Simulation summary

crystal	system	functional	remark	result
silicon-I	interstitial Ru (Ru(i)), charge 0, spin 1, about Td symmetry, nucleus: Si with 4 Si at 2.35 to 2.39 Å and 1 Ru at 2.74 Å, 2.74 Å from the atom with the most spin, mean of 6 alike	HSE	-	net spin within the atom's Voronoi cell 0.005 electrons; N_p↑ − N_p↓ in the atom's PAW sphere -0.009 electrons; integrated d spin density inside the atomic PAW sphere 0.007 electrons
In-Ga-Zn oxide (amorphous, 4:2:3 metal atomic ratio)	O atom (bonded to 1 In and 2 Ga at 1.88 to 2.18 Å), quenched structure 2, no defects	r2SCAN with semicore states	such values missed their lab check; a learned potential made the glass	¹⁷O QCC (C_Q) 5.41 MHz
hcp Ru(0001) / B32 LiAl(110) junction	written bottom/top, 14:3 surface unit cells matched, mismatch strain up to 2.2%, each crystal twisted by 4° from the previous one (close-packed rows)	RPBE	the same calculation in r2SCAN missed its lab check; an idealized interface; a lower structure may exist	W_ad of the Ru/LiAl interface with Ru below 2.80 J/m^2
Ru(0001) (clean surface)	C atom (in CH3; bonded to 3 H, and to 3 Ru of the surface) of the adsorbed product of the step NMe2* → NMe* + CH3* (earlier: NMe2 is adsorbed alone), θ = 0.99 nm⁻²	RPBE ΔSCF on r2SCAN+rVV10 geometries	its lab check passed, but had no case like this; the product may have lower forms	binding energy of the C 1s photoemission line (zero at the Fermi level, calibrated using one measured line) 284.24 eV
adsorbate-free W(110) against non-crystalline Si3N4 with 4.3 NH2 and 4.3 NH per square nanometre	initial uptake of HfCl4 after the inhibitor HCOOH (100 Pa; a full layer wherever it stays), gas-phase precursor at a pressure of 10 Pa	transition-state theory on r2SCAN+rVV10 (no better than guessing on published processes)	this method missed its lab check on sticking probabilities; first steps on ideal surfaces, not a film's selectivity; one patch of a glass that a learned potential made; the slab has a lower form; this approach missed its lab check on selectivity; uptake on Si3N4 may be too high; uptake on W(110) may be too high	decadic logarithm of the uptake rate ratio r(W(110))/r(Si3N4) at 150 °C 0.0
elementary step *CH + *O → *C + *OH over W(110)	-	rev-vdW-DF2	-	transition-state C–H bond length for the bond being broken 1.59 angstrom; length of the forming H-O bond in the transition state 1.24 angstrom; absolute value of the transition-state imaginary frequency, frozen slab 1519 cm⁻¹; net QTAIM charge on the adsorbate in the transition state -1.96 e; zero-point energy contribution to the forward activation barrier -0.13 eV
gas-phase protolysis NiCp2 + N2H4 → Ni(NH2NH)Cp + CpH	-	PBE0-D3(BJ)//ωB97X-D3(BJ)	the same calculation in ωB97M-V missed its lab check on transition metals' reaction enthalpies	Δ_rH(298 K) 108.7 kJ/mol
saddle point for the gas-phase TaF5 + Si2H6 → TaHF4 + SiH3SiH2F ligand-exchange reaction	singlet pathway	ωB97X-D3(BJ)	-	magnitude of ν_imag 268 cm⁻¹; d(Ta–Si) of the additional bond between the reactants 3.06 angstrom; Mayer bond order of the additional Ta–Si bond between the two reactants 0.16; net Hirshfeld charge on the first reactant moiety -0.03 e